According to r2SCAN+rVV10, the reaction [C2F3O2]* + HfCp(NMe2)3 → NMe2* + [C2F3O2]Hf(C5H5)(NMe2)2* (HfCp(NMe2)3 = (cyclopentadienyl)tris(dimethylamido)hafnium) at a full inhibitor layer of CF3COOH (bound by CF3COOH → C2O2F3* + ½ H2; 6.1 per nm²), less one molecule per cell, on bare Cu(111) (1.48 nm² cell) (remark: not checked against measurements; from a constrained structure, not a true saddle) has a transition-state energy (relative to the separated reactants) of 0.87 eV.
At the PBE0-D3(BJ) on r2SCAN+rVV10 geometries level, the reaction Ti-O + HF → Ti-F + H-O of one molecule with one Ti-O bond in amorphous phase of TiO2 (for one 1.79 Å Ti–O bond selected for low product energy, attacked Ti coordinated by 5 O, leaving O by 2 Ti, Ti–O–Ti angle 138°) (remark: barely checked against measurements; a learned potential made the glass; other bonds change too; probably about 0.2 eV too low, to judge by coupled cluster on molecules; the search is unsure in glasses with a metal; the attacked bond doesn't fully break) shows a transition-state energy (relative to the free gas and the empty glass) of 0.43 eV and an activation barrier (from the molecule's lowest state beside the bond) of 0.64 eV.
According to rev-vdW-DF2//r2SCAN+rVV10, the reaction [C4H6O2]H* + RuO4 → [C4H6O2]ORuO2(OH)* at a full inhibitor layer of butanoic acid (bound by nPrCOOH + NH2* → C4H7O2* + NH3; 4.3 per nm²), less one molecule per cell, on amorphous Si3N4 with surface densities of 4.3 NH2 and 4.3 NH per nm² (surface cell area 1.16 nm²) (remark: not checked against measurements; its edge-sharing tetrahedra may be unusually reactive; one patch of a glass that a learned potential made; the slab has a lower form) has a transition-state energy (relative to the separated reactants) of 0.68 eV, an activation barrier (from the adsorbed state) of 1.07 eV and a reaction energy (from the separated reactants to the adsorbed products) of -0.73 eV.
According to optB88-vdW//r2SCAN+rVV10, the reaction Ru(tmm)(CO)3 → Ru(tmm)(CO)3* (between the inhibitors; Ru(tmm)(CO)3 = tricarbonyl(trimethylenemethane)ruthenium) at a full inhibitor layer of butylamine (bound by BuNH2 → C4H10N* + ½ H2; 2.5 per nm²) on bare Ru(0001) (1.57 nm² cell) (remark: not checked against measurements; the inhibitors move aside, over an unknown barrier; the top may be a constrained point on the way into the layer) has a transition-state energy (relative to the separated reactants) of 0.51 eV and an activation barrier (from the adsorbed state) of 1.32 eV.